DFT results

Within PBE+D3, SnSi2S2O4 (P1, #1) (remark: doubtful: the cell and its end members may not have kept one structure) is found to have an enthalpy of mixing ΔH_mix from the C2 end members SnSi2O6 and SnSi2S6 of -36.19 meV/atom.